Compound; Symmetry; Theory; Remark; Result
Ta₃Cu intermetallic; No. 123; PET-OMat-S (machine-learned potential); -; "Hill shear modulus 57.10 GPa; modulus of elasticity (Hill average) 155.0 GPa; elastic constant C11 247.7 GPa; elastic constant C12 201.1 GPa; elastic constant C13 123.4 GPa; elastic constant C33 252.9 GPa"
Y2SiTe; P4/mmm; PET-OMAD-S (machine-learned potential); -; "Hill shear modulus 38.06 GPa; modulus of elasticity (Hill average) 95.63 GPa; elastic constant C11 108.6 GPa; elastic constant C12 71.78 GPa; elastic constant C13 11.05 GPa; elastic constant C33 184.3 GPa"
LaZrTaO6; P-31c; PBEsol; -; "Hill shear modulus 55.76 GPa; modulus of elasticity (Hill average) 147.7 GPa; elastic constant C11 274.3 GPa; elastic constant C12 141.3 GPa; elastic constant C13 94.97 GPa"
zirconium vanadium nitride (Zr₂VN); No. 71; PET-MAD-S 1.6 (machine-learned potential); -; "Hill shear modulus 62.72 GPa; modulus of elasticity (Hill average) 161.8 GPa; Poisson's ratio from the Hill-averaged bulk and shear moduli 0.290; longitudinal wave velocity of the polycrystalline aggregate 5.782 km s⁻¹; transverse wave speed c_T in a polycrystalline solid 3.146 km s⁻¹; Debye temperature (elastic) 412.9 K"
AsSI; P21/m; MACE-MPA-0+D3(BJ) (machine-learned potential); doubtful: the cell is unstable against strain in DFT; "Hill shear modulus 8.28 GPa; modulus of elasticity (Hill average) 22.36 GPa; Poisson's ratio from the Hill-averaged bulk and shear moduli 0.350"
barium hafnium platinum oxide (Ba₂HfPtO₆); No. 225; PET-OMat-S (machine-learned potential); -; "Hill shear modulus 90.84 GPa; modulus of elasticity (Hill average) 229.3 GPa; elastic constant C11 311.8 GPa; elastic constant C12 85.14 GPa; elastic constant C44 78.33 GPa; Poisson's ratio from the Hill-averaged bulk and shear moduli 0.262"
aluminum indium gallium arsenide (AlIn₂Ga₂As₅); No. 8; PET-OMAD-S (machine-learned potential); -; "Hill shear modulus 29.75 GPa; modulus of elasticity (Hill average) 76.41 GPa; largest normal-mode wavenumber at the simulation cell's Brillouin-zone center 341.1 cm^-1; formation energy referenced to the Imm2 phases of Al₃Ga₂As₅ and In₃Ga₂As₅ 2.275 meV/atom; Poisson's ratio from the Hill-averaged bulk and shear moduli 0.284; H_V (empirical estimate) 4.492 GPa"
PbCdSTe; Cm; PBEsol; -; "Hill shear modulus 20.95 GPa; modulus of elasticity (Hill average) 56.10 GPa; Poisson's ratio from the Hill-averaged bulk and shear moduli 0.339; longitudinal wave velocity of the polycrystalline aggregate 3.364 km s⁻¹; transverse wave speed c_T in a polycrystalline solid 1.661 km s⁻¹; Debye temperature (elastic) 186.9 K"